DFT results

formula, case, method, nearest-neighbour Ru–W spacing (minimum) [Å], ruthenium solute charge by Bader partitioning [e], expansion normal to the boundary relative to the clean boundary [Å]
Ru-doped Σ9 (114)[1-10] symmetric tilt grain boundary in bcc W, "replacing W, 2.35 solute atoms per nm²", DFT-r2SCAN, 2.51, -1.03, -0.09